First-principles data

Formula; System; Method; Remark; Result
Ti_Si at the Σ5 (310)[001] STGB in fluorite-type CoSi2; number of solute atoms per unit GB area = 1.12 nm⁻²; RPBE; "not checked against measurements; a lower structure may exist"; energy of segregation from the same kind of site in bulk CoSi2 to the most stable site (negative if bound) -1.10 eV
Si2H6 adsorbed on Si-terminated NiSi2(111) precovered with 9.5 Cl per nm²; supercell area of 1.15 nm²; RPBE//rev-vdW-DF2; "the same calculation in rev-vdW-DF2 missed its lab check on clean surfaces; the surface itself rearranges"; "chemisorption or physisorption energy (negative if bound) 0.14 eV; weakening of adsorption relative to the clean surface (positive if weaker) -0.06 eV"
the reaction Ir(acac)(CO)2* → Ir(CH3C(O)CC(CH3)O)(CO)2* + H* on Ir(211) precovered with 2.2 Si per nm²; 1.82 nm² cell, acac: acetylacetonate; RPBE//rev-vdW-DF2; it binds differently on the clean surface; ΔΔE_TS (covered − clean, each vs. gas phase) 0.46 eV
a-Ga-Zn-O (cation ratio Ga:Zn = 1:2); "Zn atom (bonded to 4 O; 3.88 Å from the defect) at an O vacancy (charge +2; the missing O was bonded to 1 Ga and 2 Zn; nearest metals Zn at 1.7 Å, Ga at 2.6 Å, Zn at 3.1 Å, Zn at 3.2 Å and Ga at 3.3 Å)"; DFT (r2SCAN); "such values missed their lab check; a learned potential made the glass"; "⁶⁷Zn quadrupolar coupling constant C_Q 18.4 MHz; quadrupole asymmetry parameter η 0.87"